compound, system, method, remark, "E_coads (both molecules before reaction, negative when bound) [eV]", energy of the separated products relative to the separated reactants [eV], ΔE on going from isolated reactants to isolated products at the preferred site among those tested [eV], energy change on forming the adsorbed products from the separated reactants [eV]
amorphous SiO2 with 2.1 OSiMe3 and 2.1 OH per nm², "etch step (*O)3Si(OSi(CH3)3) + HF(g) + NH3(g) → (*O)2SiF(OSi(CH3)3) + *OH + NH3(g) (HF breaking the Si-O back bond, with NH3 as the proton's relay), at the Si that starts bonded to O at 1.59, O at 1.61, O at 1.65 and O at 1.65 Å, whose 1.61 Å bond breaks, 1.45 nm² cell", RPBE//r²SCAN+rVV10, not checked against measurements; one patch of a glass that a learned potential made; one site of one small amorphous model, -0.43, 0.36, -1.63, 0.10